[r²SCAN with a full core hole] a-InGaZnO4 cooled at a rate of 270 × 10¹² K/s, O atom (neighbours Zn at 1.89 Å (which has 4 O), Zn at 1.90 Å (4 O), Zn at 1.99 Å (4 O), Zn at 2.10 Å (5 O)), defect-free, melt-quenched sample 6, broadened by 1 eV, energy scale aligned to the experimental peak of ZnO (remark: not checked against measurements; a learned potential made the glass): X-ray absorption cross-section σ at O K-edge peak 1 of 3 = 0.77 Mb, σ_peak (O K-edge, 2nd of 3 peaks) = 1.08 Mb, absolute height of the 3rd of 3 oxygen K-edge absorption peaks = 0.52 Mb